Computed values

When a surface Ir atom (bonded to 9 Ir, and to Cl of the adsorbate; 1.2 Å below the adsorbate-free surface's top heavy atom; one of 2 alike) beside reacted SiH2Cl2 (split into ClHSi (on Ir and O), OH (with O from the slab, with no bond to the surface) and Cl (on Ir)) on (2×2)-O_fcc/Ir(111) at θ_O = 0.25 (areal coverage of 0.98 per square nanometer) is calculated with PBEsol ΔSCF on r2SCAN+rVV10 geometries (remark: its lab check passed, but had no case like this; other products may be lower), the Ir 4f7/2 core-level binding energy (CLBE, Fermi-level reference, aligned to one measured peak) is 60.50 eV and the iridium 4f7/2 core-electron binding energy shift (ΔCEBE) from the same level in the substrate is -0.31 eV.